Simulation summary

Crystal  Space group  Case  Functional  Remark  Result
MoW2H3  Cmcm  -  r²SCAN-L  -  density of states within about 0.4 eV of the Fermi level 0.415 states/eV per atom; energy of mixing from WH and MoH in the P63/mmc structure -1.289 meV/atom
AlGa3P2N2  I4/mmm  -  LDA (VWN)  -  density of states within about 0.4 eV of the Fermi level 0.344 states/eV per atom
SiGe5P6  Cm  -  r²SCAN+D3(BJ)  -  density of states within about 0.4 eV of the Fermi level 0.037 states/eV per atom; highest zone-centre vibration of the computed cell 481.0 cm⁻¹; energy of mixing from SiP and GeP in the R-3m structure 1.673 meV/atom
NbPd2  C2/m  -  DFT (PBEsol)  -  density of states within about 0.4 eV of the Fermi level 0.628 states/eV per atom
Ta4W4CuRu  Cmmm  -  r2SCAN meta-GGA  -  density of states within about 0.4 eV of the Fermi level 0.574 states/eV per atom; highest zone-centre vibration of the computed cell 211.7 cm⁻¹; energy of mixing from Ta2W2Ru and Ta2W2Cu in the I4/mmm structure 16.71 meV/atom
Rh3Pt3Au2Zn4  I4/mmm  -  SOGGA  -  density of states within about 0.4 eV of the Fermi level 0.724 states/eV per atom; energy of mixing from Pt3AuZn2 and Rh3AuZn2 in the P4/mmm structure -9.495 meV/atom
Nb3MoS8  R3m  -  rMS-RPBEl  -  density of states within about 0.4 eV of the Fermi level 0.601 states/eV per atom
SrPdSb  Cmcm  -  r²SCAN+rVV10  doubtful  density of states within about 0.4 eV of the Fermi level 0.625 states/eV per atom
Sn2Pb3Se6  C2  on the lattice of Sn2Ge3Se6  HSE03  -  density of states within about 0.4 eV of the Fermi level 0.207 states/eV per atom
Ga7AsSb6  R3m  -  DFT (PBEsol)  -  density of states within about 0.4 eV of the Fermi level 0.053 states/eV per atom; shear modulus (Hill average) 31.76 GPa; Young's modulus (Hill average) 79.54 GPa; elastic constant C11 100.4 GPa; elastic constant C12 32.84 GPa; elastic constant C13 26.76 GPa
Zr4PN3  Pm-3m  -  DFT (PBEsol)  -  density of states within about 0.4 eV of the Fermi level 0.370 states/eV per atom; shear modulus (Hill average) 131.0 GPa; Young's modulus (Hill average) 326.8 GPa; highest zone-centre vibration of the computed cell 537.7 cm⁻¹; energy of mixing from ZrP and ZrN in the Fm-3m structure 328.1 meV/atom; Poisson's ratio (Hill average) 0.248
Mg2Pt2Ga  C2/m  -  HSEsol  -  density of states within about 0.4 eV of the Fermi level 0.267 states/eV per atom
MnNi  Pmmn  -  DFT (PBEsol)  -  density of states within about 0.4 eV of the Fermi level 1.449 states/eV per atom; highest zone-centre vibration of the computed cell 337.7 cm⁻¹
PtTeS  P3m1  -  rev-vdW-DF2  -  density of states within about 0.4 eV of the Fermi level 0.307 states/eV per atom; highest zone-centre vibration of the computed cell 273.4 cm⁻¹
SrCu2Al  C2/m  -  HISS+SOC  doubtful: the k-mesh, or the interpolation on it, may be too coarse  density of states within about 0.4 eV of the Fermi level 0.420 states/eV per atom
CoPt3Si8  Pm-3m  -  DFT (PBEsol)  -  density of states within about 0.4 eV of the Fermi level 0.193 states/eV per atom; highest zone-centre vibration of the computed cell 429.0 cm⁻¹; energy of mixing from CoSi2 and PtSi2 in the Fm-3m structure -11.16 meV/atom